an O vacancy with added 2 H near the interface of amorphous SiO2 on amorphous InGaZnO4, 6.3 Å into the amorphous InGaZnO4 from interface 2 | r²SCAN (remark: one site in one model; one charge is only metastable; the glass itself may hold the carrier; the passivant doesn't stay bonded at the defect; includes a wider rearrangement of the stack; an unsure charge correction; its depth differs with its charge; the same calculation in HSE06 missed its lab check) | E$_{t}$ − E$_{v}$ (+4/+2), a-InGaZnO$_{4}$ 1.84 eV
N_O with added H near the a-Al$_{2}$O$_{3}$/a-InGaZnO$_{4}$ interface, 2.7 Å into the amorphous Al2O3 from interface 1 | HISS (remark: one site in one model; a metastable level in HSE06; the passivant doesn't stay bonded at the defect; includes a wider rearrangement of the stack; an unsure charge correction; its depth differs with its charge; the same calculation in HSE06 missed its lab check) | E$_{t}$ − E$_{v}$ (+5/+4), a-InGaZnO$_{4}$ 3.13 eV | E$_{t}$ − E$_{v}$ (+4/+3), a-InGaZnO$_{4}$ 2.42 eV